{"compound": "rhombohedral ZnGeN2 (zinc germanium nitride)", "space_group": "R3m", "method": "PBEsol", "bulk modulus [GPa]": 163}
{"compound": "monoclinic ZrVMoSi6", "space_group": "P2", "method": "MACE-MPA-0 (machine-learned potential)", "bulk modulus [GPa]": 181}
{"compound": "W3Pt2Si4", "space_group": "C2/m", "method": "MACE-MPA-0 (machine-learned potential)", "bulk modulus [GPa]": 254}
{"compound": "orthorhombic Hg2CdSeTe2", "space_group": "Imm2", "method": "PET-OMat-S (machine-learned potential)", "bulk modulus [GPa]": 36}
{"compound": "orthorhombic In3GaAs3P", "space_group": "Amm2", "method": "MACE-MPA-0 (machine-learned potential)", "bulk modulus [GPa]": 58}
{"compound": "hexagonal close-packed nickel", "method": "r²SCAN+rVV10", "bulk modulus [GPa]": 220, "expt.": "Ni (fcc, Fm-3m): bulk modulus 177 GPa"}
{"compound": "trigonal MgCd4ZnS6", "space_group": "P3m1", "method": "PET-MAD-S 1.6 (machine-learned potential)", "bulk modulus [GPa]": 61}
{"compound": "rhombohedral ordered Mg0.5Zn0.5Se", "space_group": "R3m", "method": "PBE", "bulk modulus [GPa]": 50}